AuAgCl6 (R-3) / DFT (LDA) / computed band gap: 0.00 eV
ZnHfO3 (R3c) / DFT-HSE06 / computed band gap: 5.34 eV
HfSnPtSe6 (R3), -2.4% equibiaxial strain in (0001) / HSEsol / computed band gap: 1.32 eV
Sc2NbZn (P4/mmm), in the Sc2ZrZn lattice / DFT-PBEsol / computed band gap: 0.00 eV